At the r2SCAN meta-GGA level, Rb2MgSnTe4 (110) (space group I-42m) shows an ionization energy of 3.5 eV.
According to r²SCAN+U, Cs2CoO3 (space group Cmce) has a largest atomic moment of 2.84 μB, a magnetisation of 0.00 T and a lead of parallel spins over the best other order of -243 meV per magnetic atom.
At the r2SCAN meta-GGA level, Ti2Ta3Mo4 (103) (space group I4/mmm) shows a work function of 3.9 eV.
At the r2SCAN meta-GGA level, Mg5Hf3 (001) (space group P4/mmm) shows an adsorption energy of O by r2SCAN of -2.312 eV.
According to r2SCAN meta-GGA, SrAcRh (013) (space group Pmmn) has a surface energy of 0.4 J/m2.
According to r²SCAN+U, CaNi2Fe(PO4)3 (space group Imma) has an energy of formation of -2.4 eV/atom.
According to r2SCAN meta-GGA, Hg2Ir2O7 (space group Fd-3m) has a volume of 12 Å³/atom.
At the r2SCAN meta-GGA level, Gd3InO (space group Pm-3m) shows a bulk modulus of 83 GPa.